* V₂SiSb₃ in P4̄m2, No. 115: r2SCAN-L volume per atom 18.7 Å^3/atom
* Na2HgBr4 in Cmmm: r2SCAN average electronic part of the relative permittivity 3.339, polarization-averaged long-wavelength refractive index 1.827
* RuIr₂Zn₆Pd₃ in Cmmm, No. 65: PBEsol volume per atom 13.5 Å^3/atom
* BaRaTe6 in P-4: PBEsol volume per atom 33.8 Å^3/atom
* Sn3Se2 in I4/mmm: BEEF-vdW calculated Eg 0.00 eV
* Hg₂Cd₄SeTe₅ in P3m1, No. 156: r2SCAN density 6.317 g/cm3, mean nearest-neighbour (NN) spacing 2.795 angstrom, a-axis length 4.593 angstrom, lattice parameter c 22.55 angstrom, ⟨d⟩ from the Cd site to its 4 NNs 2.819 angstrom
* Mg₂CdSc₆Zn₃ in Cmmm, No. 65: PBEsol longitudinal sound speed in the polycrystalline material 5.134 km/s, isotropic aggregate VS 2.854 km/s, Debye temperature from elastic wave velocities 348.7 K
* Ba3FeBi2O9 in P-3m1, +2.25% shear strain between [11-20] and [1-100]: HSE06 net magnetization 0.31 Bohr magnetons per atom
* TiRhPtAl in I4̄m2, No. 119: PET-OMat-S (machine-learned potential) ΔEf -0.99 eV/atom
* BaRhIrAl₂ in I4̄m2, No. 119: SG4 elastic constant C33 94.27 GPa, elastic constant C44 37.18 GPa, VRH Poisson's ratio 0.267, longitudinal sound speed in the polycrystalline material 4.096 km/s, isotropic aggregate VS 2.310 km/s, Debye temperature from elastic wave velocities 281.5 K
* ScZrSi₄ in F4̄3m, No. 216: r2SCAN+SOC ΔEf -0.24 eV/atom
* LiGeNO in Pmmn, No. 59: PBEsol (remark: without LO-TO splitting) highest-frequency Γ mode without LO–TO splitting 737 cm^-1
* Ba₂STe in P4/mmm, No. 123: HSE06 calculated lowest direct band-gap energy E_dir 2.531 eV
* CaCuPtSi₂ in I4̄m2, No. 119: HSEsol (remark: without LO-TO splitting) highest-frequency Γ mode without LO–TO splitting 416 cm^-1
* CrCo₈ in I4/mmm, No. 139: PBEsol (remark: doubtful) ΔEf 0.03 eV/atom
* Gd₂Si₂O₇ in C2/m, No. 12, biaxially strained by +1.5% in the (100) plane, cell otherwise fixed: r2SCAN+SOC net magnetization 1.27 Bohr magnetons per atom
* Al₅P₂As₃ in I4̄m2, No. 119: PET-OMAD-S (machine-learned potential) elastic constant C44 50.43 GPa, VRH Poisson's ratio 0.278, estimated Vickers hardness (empirical correlation) 5.794 GPa, longitudinal sound speed in the polycrystalline material 6.240 km/s, isotropic aggregate VS 3.463 km/s, Debye temperature from elastic wave velocities 410.6 K
* W₃Mn in Fm3̄m, No. 225: r2SCAN DOS within ~0.2 eV of EF 0.656 states/eV per atom, spin polarization near EF 46.70 %, highest spin magnetic moment among all atomic sites 2.772 Bohr magnetons
* TiAg in Pmma, No. 51, biaxially strained by +2.4% in the (010) plane, cell otherwise fixed: PET-OMat-S (machine-learned potential) E_strained − E_unstrained 13.18 meV per atom, mean in-plane normal stress in the tension-positive convention 4.567 GPa
* Ga₅P₃As₂ in Cm, No. 8, at 3 GPa: GFN1-xTB (tight binding) volume per atom 22.0 Å^3/atom
* Li₅Ni in P6̄2m, No. 189, constrained to the Li₅Pd lattice: HISS+SOC lowest zone-center optical phonon frequency (negative if imaginary) 96.35 cm^-1
* Cs₂MoF₅ in P4/mmm, No. 123: TPSS (remark: not the ground state) net magnetization 0.38 Bohr magnetons per atom
* Ba₂LiO₂Br in R3̄m, No. 166: SevenNet-0 (machine-learned potential) volume per atom 26.8 Å^3/atom
* ZnCd₄SSe₄ in Imm2, No. 44, under +1.5% shear between [100] and [010]: DD-RSH-CAM calculated lowest direct band-gap energy E_dir 1.754 eV